Calculated properties

According to HSE06//r2SCAN+rVV10, initially bare tetragonal SrTiO3(001), SrO-ended, after adsorbing 0.8 HF per nm² (1.21 nm² cell) has a VBM of the upper half of the slab vs. vacuum of -5.31 eV and a lowest unoccupied state in the upper half of the slab, referenced to the vacuum level of -1.67 eV.

At the RPBE//rev-vdW-DF2 level, splitting of chemisorbed CO2 into adsorbed CO and an oxygen adatom on Al-terminated Ni2Al3(10-11) shows an activation energy from the adsorbed reactant of 0.76 eV and a transition-state level on the energy profile, with the gas-phase reactant as zero of -0.44 eV.

At the HSE06 hybrid DFT level, Be on Ga's site next to Hf on Ga's site in beta-Ga2O3 (C2/m) (charge +1, spin 1/2, on the Ga site with 4 O at a mean 1.84 Å and the Ga site with 6 O at a mean 2.00 Å, about C1 symmetry, nucleus: O with 1 Be at 1.60 Å and 2 Ga at 1.83 to 1.94 Å, 2.66 Å from the atom with the most spin) shows a ¹⁷O hyperfine coupling (Axx + Ayy + Azz)/3 of -3.26 MHz, a ¹⁷O dipolar hyperfine coupling T (A∥ = a_iso + 2T) of -4.39 MHz, a ¹⁷O quadrupolar coupling constant CQ of 5.56 MHz, an EFG asymmetry (Vxx − Vyy)/Vzz of 0.43, a ∫(ρ↑ − ρ↓) dV over the atom's Voronoi cell of 0.023 electrons and a s-orbital spin population in the atom's PAW sphere of 0.001 electrons.

According to r2SCAN+rVV10, initially bare amorphous InGaZnO4, after adsorbing 3.4 HF per nm² (1.16 nm² cell) (remark: a rebuilt layer, which a real surface needn't reach; from a provisional projection; one patch of a glass that a learned potential made) has an ICOHP(F-Ga), mean for added F bonded to 1 Ga of -6.91 eV and a mean BO(F–Ga) by ICOBI, added F bonded to 1 Ga of 0.65.

At the optB86b-vdW on r2SCAN geometries level, an interstitial Cd atom in Hf1 N1 (Fm-3m, No. 225) (remark: not checked against measurements; it pushes an atom of N off its site) shows a dissolution energy of Cd, referenced to bulk Cd of 12.14 eV.

At the PBEsol on r2SCAN+rVV10 geometries level, the 16-formula-unit anatase TiO2 cell containing 1 substitutional La_Ti and 1 interstitial Li_i (lowest arrangement found, stress-free, space group P1, the ideal anatase cell's axes a ≤ b) (remark: this method missed its lab check) shows an electronic dielectric constant along a of 6.31, a clamped-ion permittivity along the b axis of 6.27 and a cc component of the high-frequency dielectric tensor ε∞ of 5.80.

At the LAK on r2SCAN geometries level, a Zn atom (bonded to 4 O; 3.13 Å from the defect) at an O vacancy holding one H (charge +1; as H on metal; the missing O was bonded to 2 Ga and 2 Zn; nearest metals Ga at 1.8 Å, Ga at 1.9 Å, Zn at 2.5 Å, Zn at 2.7 Å and Zn at 3.3 Å) in amorphous InGaZnO_x (In/Ga/Zn molar ratio 1/1/4) (remark: such values missed their lab check; a learned potential made the glass; includes a lasting rearrangement of the glass; the sign means little, as η is near 1) shows a ⁶⁷Zn NMR quadrupolar coupling parameter C_Q of 22.4 MHz.

According to r2SCAN+rVV10, Zn0.67Mg0.33O in the NaCl (B1) structure with 8.33% lanthanum on the metal sites and compensating metal vacancies on 4.17% of them (stress-free, one quasi-random Zn26Mg16La4O48 cell) (remark: this method missed its lab check; a harder search found a lower structure) has an energy relative to the wurtzite phase of 33.1 meV per formula unit.

According to optB88-vdW//rev-vdW-DF2, the surface reaction Rh(CH2CHCHCH2)* + O* = Rh* + CH2CHCH(CH2)O* on the (100) facet of Rh (remark: this method puts whole depositions too far uphill) has a reaction energy E_rxn, non-interacting separate adsorbates of 0.62 eV.

At the HSE06 hybrid DFT level, La on Zr's site next to N on O's site in monoclinic ZrO2 (P21/c) (charge -1, spin 1/2, on the O site with 4 Zr at a mean 2.21 Å, about C1 symmetry, nucleus: N with 3 Zr at 2.19 to 2.28 Å and 1 La at 2.44 Å, part of the defect and with the most spin) (remark: this charge is never the stable one) shows a smallest-magnitude principal value of the ¹⁴N hyperfine tensor of -17.7 MHz, a ¹⁴N A-tensor eigenvalue of intermediate magnitude of -18.4 MHz, a largest-magnitude principal value of the ¹⁴N hyperfine tensor of 91.9 MHz and a core-polarization contribution to the ¹⁴N isotropic hyperfine coupling constant of -37.6 MHz.

At the rev-vdW-DF2 level, the band of the Si-N stretch of NH2 bonded to Si (2 modes per cell) at the reacting site after the step N-H* + HfCp(NMe2)3 → N-Hf(C5H5)(NMe2)2* + HNMe2 on β-Si3N4(0001) surface terminated with 6.0 NH2 and 6.0 NH per nm² (1.5 nm² cell) (remark: such values missed their lab check in r2SCAN+rVV10; the product may have lower forms) shows an intensity-weighted band center in the harmonic approximation of 823 cm^-1.

According to rev-vdW-DF2, the band of the skeletal bend at N bonded to two C and two Ru (mixed with the rock of CH3 bonded to N; symmetric Ru-N stretch of N bonded to two C and two Ru; the highest in wavenumber of 3 such; one mode per cell) at the reacting site before the step NMe2* → NMe* + CH3* (earlier: NMe2 is adsorbed alone) on Ru(0001) (clean) (1.0 nm² cell) (remark: such values missed their lab check in r2SCAN+rVV10) has a vibrational frequency in the harmonic approximation of 503 cm^-1.

At the DD-RSH-CAM level, an interstitial Ar atom in Mg1 Se4 Zn3 (P-43m, No. 215) (an ordered alloy) (remark: the carriers may be the host's own; a lower state may be missing; the guest may have taken a host atom's site; this method missed its lab check) shows a (0/2+) defect level above the top of the valence band of 1.01 eV and a (0/2+) defect level below the bottom of the conduction band of 2.37 eV.

At the RPBE//rev-vdW-DF2 level, the CCCC(C)O* → CCCCC* + O* step on the (001) face of Al/Cu-terminated η2-CuAl, indexed with b < c < a (remark: the surface itself rearranges) shows an activation energy from the adsorbed reactant of 1.33 eV.

At the r2SCAN ΔSCF on r2SCAN+rVV10 geometries level, a surface Si atom (bonded to 4 Ni and Si, and to N of the adsorbate; 0.2 Å above the adsorbate-free surface's top heavy atom) beside intact adsorbed HfCp(NMe2)3 on clean (010)-oriented NiSi surface (Pnma convention, b shorter than a and c) (coverage 0.44 per nm²) (remark: its lab check passed, but had no case like this; the thin slab distorts; the surface is metastable, as it has a lower form) shows a BE(Si 2p3/2) relative to the Fermi edge with single-line experimental calibration of 100.01 eV, a Si 2p3/2 CLS relative to the substrate component of 0.44 eV, an initial-state Si 2p3/2 chemical shift referenced to the substrate signal of 0.37 eV and a relaxation contribution to the Si 2p3/2 chemical shift with respect to the substrate peak of 0.07 eV.

According to r2SCAN ΔSCF on r2SCAN+rVV10 geometries, an O atom (in C3H7O2V; bonded to V) of the adsorbed product of the step O-VO(OiPr)2* + H → O-VO(OiPr)* + iPrOH (earlier: VO(OiPr)3 binds at O-H and loses OiPr as iPrOH) on α-cristobalite SiO2(101) with 4.9 single silanols per nm² (coverage 0.61 per nm²) (remark: not checked against measurements; the product may have lower forms) has a core-level O 1s binding-energy shift (relative to O bonded to V in gaseous VO(OiPr)3) of -0.26 eV, an initial-state part of the O 1s shift (relative to O bonded to V in gaseous VO(OiPr)3) of 0.02 eV and a final-state (screening) part of the O 1s shift (relative to O bonded to V in gaseous VO(OiPr)3) of -0.28 eV.